DFT results

Task: estimate the HISS result for a W-for-Ga substitution in indium gallium zinc oxide (space group P2/m, #10) (ordered cations, spin moment of 0 μB in the +3 charge state and 1 μB in the +2 charge state) (remark: such values missed their lab check).
Answer: emission width at 0 K (hole capture at charge +2) 0.52 eV

Task: estimate the PBEsol on HSE06 geometries result for interstitial C in diamond cubic Si (space group Fd-3m) (charge +1, spin 1/2, about C2v symmetry, nucleus: Si with 1 C at 1.85 Å and 3 Si at 2.34 to 2.45 Å, 1.85 Å from the atom with the most spin, mean of 2 alike) (remark: another electronic state than HSE06's; the isotropic part lacks core polarization).
Answer: isotropic ²⁹Si hyperfine coupling a 8.43 MHz and axial ²⁹Si hyperfine coupling b (A∥ = a + 2b) 0.73 MHz

Q: What does transition-state theory on rev-vdW-DF2//r²SCAN+rVV10 give for the reaction O-H* + Mn(EtCp)2 → O-Mn(EtCp)* + EtCpH (first ligand exchange) on α-cristobalite SiO2(101) with 4.9 single silanols per nm² (1.63 nm² cell) (remark: r2SCAN+rVV10 missed its lab check on barriers; a higher saddle may lie on the way; a spin crossing wasn't calculated; the products lie above the transition state)?
A: The log10 of the rate constant of crossing the barrier in s⁻¹ (from the adsorbed state, 100 °C) is -4.3, the log10 of the rate constant of crossing the barrier in s⁻¹ (from the adsorbed state, 200 °C) is -0.5, the log10 of the rate constant of crossing the barrier in s⁻¹ (from the adsorbed state, 300 °C) is 2.1 and the log10 of the rate constant of crossing the barrier in s⁻¹ (from the adsorbed state, 400 °C) is 3.8.

Task: estimate the HSE06 ΔSCF on r²SCAN+rVV10 geometries result for an I atom (no bond to the surface; accepting 3 H bonds from O) of reacted SiI4 (split into I3Si (on O) and I (with no bond to the surface)) on non-crystalline Al2O3 carrying 7.2 OH per nm² of surface (areal coverage of 0.90 per square nanometer) (remark: its lab check passed, but had no case like this; one small patch, and a learned potential made the glass; the surface is metastable, as it has a lower form; other products may be lower).
Answer: core-level I 3d5/2 binding energy (from the vacuum level of the adsorbate-free surface, calibrated to one measured line) 623.59 eV

Task: estimate the harmonic transition-state theory on r²SCAN+rVV10//rev-vdW-DF2 result for the reaction Ru(dmbd)* + O* → Ru* + CH3C(CH2)C(CH2)(CH3)O* on Ru(10-11) (dmbd: 2,3-dimethylbutadiene) (remark: the same calculation in rev-vdW-DF2 missed its lab check on barriers; the saddle is only one stage's, and another may be higher; DFT didn't follow the whole path).
Answer: log10 of the forward rate constant in s⁻¹ (200 °C, per site at unit coverages) -17.8, log10 of the forward rate constant in s⁻¹ (300 °C, per site at unit coverages) -12.6, log10 of the forward rate constant in s⁻¹ (400 °C, per site at unit coverages) -9.0 and log10 of the backward rate constant in s⁻¹ (300 °C, per site at unit coverages) -3.0

Q: What does HSE06-D3//r²SCAN+rVV10 give for SiCl4 adsorbed on amorphous HfO2 with 6.7 OH per nm² (coverage 0.84 per nm², intact) (remark: not checked against measurements; one small patch, and a learned potential made the glass; at best metastable, as a reacted form is lower in r2SCAN+rVV10)?
A: The adsorption energy (negative if bound) is -1.66 eV.

Task: estimate the rev-vdW-DF2 result for NH2NH on Br-precovered Mo(110) (3.6 Br/nm²) (1.12 nm² surface supercell).
Answer: shortest bond from adsorbate N to surface Mo 2.12 Å, N-H bond length within the adsorbate 1.03 Å and N-N bond length within the adsorbate 1.46 Å